HSE06 gives Mg2P2Se6 [C2/m] a formation energy of -0.72 eV/atom.
r2SCAN+U predicts that FeLaGe<sub>2</sub>O<sub>7</sub> [No. 152] has a formation energy of -2.28 eV/atom.